| Formula | System | Functional | Remark | Nuclear quadrupole coupling constant C_Q of ¹⁷O [MHz] |
|---|---|---|---|---|
| InGaZnO4 quenched into the amorphous state at 270 K ps⁻¹ | O atom (bonded to 2 Ga and 1 Zn; to 1 In, 1 Ga and 1 Zn without the defect; 2.57 Å from the defect) at an O vacancy holding one H (charge -1; as H on metal; the missing O was bonded to 2 In, 1 Ga and 1 Zn; nearest metals Zn at 1.8 Å, In at 1.8 Å, Ga at 1.9 Å, In at 2.7 Å and Ga at 3.3 Å) | LAK on r2SCAN geometries | such values missed their lab check; a learned potential made the glass; it may ionize in a larger cell; metals trap two of the electrons, and in HSE06 such forms are almost never as stable as charge +1; includes a lasting rearrangement of the glass | 4.23 |